DFT results

Task: estimate the r2SCAN+rVV10 result for Rb3YNp2Te6 in C2/m.
Answer: electrons per atom (filled shells, Rb 4p) 6.0, band centre from the valence band top (filled shells, Rb 4p) -11.56 eV, electrons per atom (filled shells, Y 4d) 1.8, electrons per atom (filled shells, Np 6d) 1.9, electrons per atom (filled shells, Np 5f) 4.2 and band centre from the valence band top (filled shells, Np 5f) -0.52 eV

Q: What does r2SCAN give for Ti₂CrPd₉ in P4/mmm?
A: The electrons per atom (filled shells, Ti 3d) is 2.6, the band centre from the Fermi level (filled shells, Ti 3d) is -2.58 eV, the electrons per atom (filled shells, Cr 3d) is 4.8, the band centre from the Fermi level (filled shells, Cr 3d) is -1.57 eV, the electrons per atom (filled shells, Pd 4d) is 9.3 and the band centre from the Fermi level (filled shells, Pd 4d) is -3.04 eV.

Task: estimate the r2SCAN result for Nb₆MnAl₂ in P6̄2m.
Answer: electrons per atom (filled shells, Nb 4d) 4.2, band centre from the Fermi level (filled shells, Nb 4d) -1.86 eV, electrons per atom (filled shells, Mn 3d) 5.8, band centre from the Fermi level (filled shells, Mn 3d) -2.03 eV, electrons per atom (filled shells, Al 3p) 2.2 and band centre from the Fermi level (filled shells, Al 3p) -2.37 eV

Task: estimate the r2SCAN result for Lu₅Co₄Ge₁₀ in P4/mbm.
Answer: electrons per atom (filled shells, Lu 5d) 2.3, band centre from the Fermi level (filled shells, Lu 5d) -3.27 eV, electrons per atom (filled shells, Lu 4f) 14, band centre from the Fermi level (filled shells, Lu 4f) -4.94 eV, electrons per atom (filled shells, Co 3d) 8.0 and band centre from the Fermi level (filled shells, Co 3d) -1.81 eV

Task: estimate the r2SCAN+rVV10 result for Ba3Ta2S8 in R-3m.
Answer: electrons per atom (filled shells, Ba 5p) 6.0, band centre from the valence band top (filled shells, Ba 5p) -12.35 eV, electrons per atom (filled shells, Ta 5d) 3.7, electrons per atom (filled shells, S 3p) 4.9 and band centre from the valence band top (filled shells, S 3p) -1.91 eV

Q: What does r2SCAN give for BaCuGa₆ in P4/mmm?
A: The electrons per atom (filled shells, Ba 5p) is 5.9, the band centre from the Fermi level (filled shells, Ba 5p) is -13.50 eV, the electrons per atom (filled shells, Cu 3d) is 9.7, the band centre from the Fermi level (filled shells, Cu 3d) is -3.56 eV, the electrons per atom (filled shells, Ga 4s) is 1.1 and the band centre from the Fermi level (filled shells, Ga 4s) is -6.46 eV.

Task: estimate the r2SCAN result for Yb₂Pd₃Ga₉ in C2/c.
Answer: electrons per atom (filled shells, Yb 5d) 2.2, band centre from the Fermi level (filled shells, Yb 5d) -3.70 eV, electrons per atom (filled shells, Yb 4f) 13.7, band centre from the Fermi level (filled shells, Yb 4f) -0.36 eV, electrons per atom (filled shells, Pd 4d) 9.2 and band centre from the Fermi level (filled shells, Pd 4d) -4.11 eV

Task: estimate the r2SCAN+rVV10 result for La12Co5Ir in C2/m.
Answer: electrons per atom (filled shells, La 5d) 2.2, band centre from the Fermi level (filled shells, La 5d) -1.68 eV, electrons per atom (filled shells, La 4f) 0.2, band centre from the Fermi level (filled shells, La 4f) -1.51 eV, electrons per atom (filled shells, Co 3d) 8.0 and band centre from the Fermi level (filled shells, Co 3d) -1.62 eV

Q: What does r2SCAN give for Ti₈C₂N in C2/m?
A: The electrons per atom (filled shells, Ti 3d) is 2.8, the band centre from the Fermi level (filled shells, Ti 3d) is -1.42 eV, the electrons per atom (filled shells, C 2p) is 3.4, the band centre from the Fermi level (filled shells, C 2p) is -3.12 eV, the electrons per atom (filled shells, N 2p) is 4.2 and the band centre from the Fermi level (filled shells, N 2p) is -5.05 eV.

Q: What does r2SCAN give for Sc₂CoZn₃ in R3̄m?
A: The electrons per atom (filled shells, Sc 3d) is 2.1, the band centre from the Fermi level (filled shells, Sc 3d) is -1.60 eV, the electrons per atom (filled shells, Co 3d) is 7.9, the band centre from the Fermi level (filled shells, Co 3d) is -1.96 eV, the electrons per atom (filled shells, Zn 3d) is 9.9 and the band centre from the Fermi level (filled shells, Zn 3d) is -7.39 eV.

Q: What does r2SCAN+rVV10 give for CdGaF5·7H2O in P-1?
A: The electrons per atom (filled shells, Cd 4d) is 10, the band centre from the valence band top (filled shells, Cd 4d) is -5.05 eV, the electrons per atom (filled shells, Ga 4s) is 0.4, the band centre from the valence band top (filled shells, Ga 4s) is -6.01 eV, the electrons per atom (filled shells, Ga 4p) is 0.6 and the band centre from the valence band top (filled shells, Ga 4p) is -3.88 eV.

Q: What does r2SCAN give for Cs2HfW3O12 in C2?
A: The electrons per atom (filled shells, Cs 5p) is 6.0, the band centre from the valence band top (filled shells, Cs 5p) is -6.19 eV, the electrons per atom (filled shells, Hf 5d) is 1.7, the band centre from the valence band top (filled shells, Hf 5d) is -2.76 eV, the electrons per atom (filled shells, W 5d) is 3.1 and the band centre from the valence band top (filled shells, W 5d) is -4.01 eV.

Q: What does r2SCAN give for Y8P3SeS4 in R-3m?
A: The electrons per atom (filled shells, Y 4d) is 2.1, the electrons per atom (filled shells, P 3p) is 3.9, the band centre from the Fermi level (filled shells, P 3p) is -3.45 eV, the electrons per atom (filled shells, Se 4p) is 4.6, the band centre from the Fermi level (filled shells, Se 4p) is -5.02 eV and the electrons per atom (filled shells, S 3p) is 4.7.

Task: estimate the r2SCAN+rVV10 result for GaHf₄Se₈ in R3̄m.
Answer: electrons per atom (filled shells, Ga 4s) 1.8, band centre from the Fermi level (filled shells, Ga 4s) -4.56 eV, electrons per atom (filled shells, Ga 4p) 1.2, electrons per atom (filled shells, Hf 5d) 2.8, electrons per atom (filled shells, Se 4p) 4.5 and band centre from the Fermi level (filled shells, Se 4p) -3.86 eV

Task: estimate the r2SCAN result for La2Si in Pnma.
Answer: electrons per atom (filled shells, La 5d) 2.1, band centre from the Fermi level (filled shells, La 5d) -1.58 eV, electrons per atom (filled shells, La 4f) 0.1, band centre from the Fermi level (filled shells, La 4f) -1.16 eV, electrons per atom (filled shells, Si 3p) 3.0 and band centre from the Fermi level (filled shells, Si 3p) -1.78 eV

Task: estimate the r2SCAN result for In₁₂GaBi₃ in P4/mmm.
Answer: electrons per atom (filled shells, In 5s) 1.4, band centre from the Fermi level (filled shells, In 5s) -4.43 eV, electrons per atom (filled shells, In 5p) 1.6, band centre from the Fermi level (filled shells, In 5p) -3.67 eV, electrons per atom (filled shells, Ga 4s) 1.5 and band centre from the Fermi level (filled shells, Ga 4s) -5.00 eV

Q: What does r2SCAN give for ZrAgZnSn in Pmmm?
A: The electrons per atom (filled shells, Sn 5s) is 1.5, the band centre from the Fermi level (filled shells, Sn 5s) is -8.01 eV, the electrons per atom (filled shells, Sn 5p) is 3.1 and the band centre from the Fermi level (filled shells, Sn 5p) is -3.38 eV.

Task: estimate the r2SCAN result for CeFeSi in P4/nmm.
Answer: electrons per atom (filled shells, Si 3p) 2.9 and band centre from the Fermi level (filled shells, Si 3p) -2.83 eV

Q: What does r2SCAN give for Zr2MoIn in P4/mmm?
A: The electrons per atom (filled shells, In 5p) is 2.4 and the band centre from the Fermi level (filled shells, In 5p) is -2.35 eV.

Q: What does r2SCAN+rVV10 give for Tl3Ba2USe6 in C2/m?
A: The electrons per atom (filled shells, Tl 6s) is 1.9, the band centre from the valence band top (filled shells, Tl 6s) is -4.12 eV, the electrons per atom (filled shells, Tl 6p) is 1.0, the electrons per atom (filled shells, Ba 5p) is 6.0, the band centre from the valence band top (filled shells, Ba 5p) is -12.40 eV and the electrons per atom (filled shells, U 6d) is 2.7.

Task: estimate the r2SCAN+rVV10 result for C₂H₇O₈PSr in P2₁/c.
Answer: electrons per atom (filled shells, O 2p) 4.9 and band centre from the valence band top (filled shells, O 2p) -3.06 eV

Task: estimate the r2SCAN result for Ca₂Pt₄Ge₃Si in P4̄m2.
Answer: electrons per atom (filled shells, Pt 5d) 9.0, band centre from the Fermi level (filled shells, Pt 5d) -4.08 eV, electrons per atom (filled shells, Ge 4s) 1.5, band centre from the Fermi level (filled shells, Ge 4s) -9.33 eV, electrons per atom (filled shells, Ge 4p) 3.1 and band centre from the Fermi level (filled shells, Ge 4p) -3.99 eV

Task: estimate the r2SCAN+U+rVV10 result for TlFeCl₃ in C2/m.
Answer: electrons per atom (filled shells, Tl 6s) 2.0, band centre from the valence band top (filled shells, Tl 6s) -3.37 eV, electrons per atom (filled shells, Tl 6p) 0.7, electrons per atom (filled shells, Fe 3d) 6.2, band centre from the valence band top (filled shells, Fe 3d) -3.51 eV and electrons per atom (filled shells, Cl 3p) 5.5

Q: What does r2SCAN+rVV10 give for Mg₅Al(OH)₁₃·4H₂O in P1?
A: The electrons per atom (filled shells, Al 3p) is 0.7, the band centre from the valence band top (filled shells, Al 3p) is -4.87 eV, the electrons per atom (filled shells, O 2p) is 5.2, the band centre from the valence band top (filled shells, O 2p) is -3.05 eV, the electrons per atom (filled shells, H 1s) is 0.3 and the band centre from the valence band top (filled shells, H 1s) is -6.33 eV.